First-principles data

At the DD-PBE0 on HSE06 geometries level, a rhenium interstitial defect (Re_{i}) in Si-I (charge -1, spin 1, about Td symmetry, nucleus: Si with 4 Si at 2.35 to 2.36 Å, 4.49 Å from the atom with the most spin, mean of 12 alike) (remark: sensitive to the k-mesh; the isotropic part lacks core polarization) shows an A_iso(²⁹Si) of -11.4 MHz and an A_dip(²⁹Si) (A∥ = A_iso + 2A_dip) of -0.19 MHz.